G0W0 from r2SCAN gives tetragonal ScHf in P4/nmm, No. 129 (start: r²SCAN) a lifetime of electrons at 2 eV by G0W0 of 3.0 fs, an inelastic mean free path of electrons at 2 eV by G0W0 of 0.8 nm, a lifetime of holes at 2 eV by G0W0 of 1.8 fs, an inelastic mean free path of holes at 2 eV by G0W0 of 0.6 nm and an inelastic mean free path of electrons at 5 eV by G0W0 of 0.2 nm. G0W0 from r2SCAN predicts that orthorhombic CoAl4 in Cmmm, No. 65 has a lifetime of electrons at 2 eV by G0W0 of 11.4 fs, an inelastic mean free path of electrons at 2 eV by G0W0 of 10.0 nm, an inelastic mean free path of electrons at 5 eV by G0W0 of 2.7 nm, a lifetime of holes at 2 eV by G0W0 of 8.5 fs and an inelastic mean free path of holes at 2 eV by G0W0 of 2.0 nm. G0W0 from r2SCAN gives tetragonal TiGeTe in P4/nmm, No. 129 a lifetime of electrons at 2 eV by G0W0 of 5.2 fs, an inelastic mean free path of electrons at 2 eV by G0W0 of 1.0 nm, an inelastic mean free path of electrons at 5 eV by G0W0 of 1.3 nm, a lifetime of holes at 2 eV by G0W0 of 8.5 fs and an inelastic mean free path of holes at 2 eV by G0W0 of 4.3 nm. G0W0 from r2SCAN predicts that orthorhombic TiNb in Cmmm, No. 65 has a lifetime of electrons at 2 eV by G0W0 of 5.0 fs, an inelastic mean free path of electrons at 2 eV by G0W0 of 2.6 nm, an inelastic mean free path of electrons at 5 eV by G0W0 of 0.6 nm, a lifetime of holes at 2 eV by G0W0 of 2.7 fs and an inelastic mean free path of holes at 2 eV by G0W0 of 1.0 nm. G0W0 from r2SCAN predicts that AlB2-type ZrB2 has a lifetime of electrons at 2 eV by G0W0 of 25.0 fs, an inelastic mean free path of electrons at 2 eV by G0W0 of 21.2 nm and an inelastic mean free path of electrons at 5 eV by G0W0 of 2.6 nm. G0W0 from r2SCAN gives orthorhombic Cu2Te in Pmmn, No. 59 (start: r²SCAN) a lifetime of electrons at 2 eV by G0W0 of 25.4 fs, an inelastic mean free path of electrons at 2 eV by G0W0 of 21.0 nm and an inelastic mean free path of electrons at 5 eV by G0W0 of 3.1 nm. G0W0 from r2SCAN gives TaRu in P4/mmm a lifetime of electrons at 2 eV by G0W0 of 4.2 fs, an inelastic mean free path of electrons at 2 eV by G0W0 of 2.1 nm, an inelastic mean free path of electrons at 5 eV by G0W0 of 1.0 nm, a lifetime of holes at 2 eV by G0W0 of 11.1 fs and an inelastic mean free path of holes at 2 eV by G0W0 of 6.3 nm. G0W0 from r2SCAN predicts that tetragonal MgCu4As2 in P42/mnm, No. 136 (start: r²SCAN) has a lifetime of electrons at 2 eV by G0W0 of 11.7 fs, an inelastic mean free path of electrons at 2 eV by G0W0 of 7.2 nm, a lifetime of holes at 2 eV by G0W0 of 9.4 fs, an inelastic mean free path of holes at 2 eV by G0W0 of 2.9 nm and an inelastic mean free path of electrons at 5 eV by G0W0 of 2.3 nm.